Calculated properties

Compound, Space group, System, Method, Result
wurtzite gallium mononitride, P63mc, complex formed by substitutional fluorine on the nitrogen site and substitutional beryllium on the gallium site (FN–BeGa), DFT (r2SCAN), "lowest calculated energy vs. the NN pair (charge +1, separation 3.23 Å) 0.86 eV; lowest calculated energy vs. the NN pair (charge +1, separation 3.73 Å) 0.95 eV; lowest calculated energy vs. the NN pair (charge +1, separation 3.74 Å) 0.94 eV; lowest calculated energy vs. the NN pair (charge +1, separation 4.54 Å) 0.97 eV"
monoclinic HfO2, P21/c, Ca on Hf's site next to In on Hf's site, DFT (r2SCAN), "lowest calculated energy vs. the NN pair (charge -3, separation 4.54 Å) -0.08 eV"
wurtzite aluminium nitride, P63mc, complex formed by substitutional silicon on the aluminum site and substitutional lithium on the aluminum site (SiAl–LiAl), DFT (r2SCAN), "lowest calculated energy vs. the NN pair (charge -1, separation 4.37 Å) 0.40 eV"